1. Zn2SnO4 (P4122), Er on Sn's site: HSE06 nearest-neighbor Er-O distance (charge state +1) 2.15 angstrom, off-centre displacement of the Er atom at charge +1 0.27 angstrom, nearest-neighbor Er-O distance (charge state -1) 2.16 angstrom, off-centre displacement of the Er atom at charge -1 0.11 angstrom
2. normal spinel MgAl₂O₄, substitutional Er impurity at the Al site: DD-RSH-CAM (remark: this charge state isn't settled) nearest-neighbor Er-O distance (charge state +2) 2.08 angstrom, off-centre displacement of the Er atom at charge +2 0.36 angstrom, nearest-neighbor Er-O distance (charge state +1) 2.08 angstrom, off-centre displacement of the Er atom at charge +1 0.07 angstrom, nearest-neighbor Er-O distance (charge state 0) 2.17 angstrom, off-centre displacement of the Er atom at charge 0 0.00 angstrom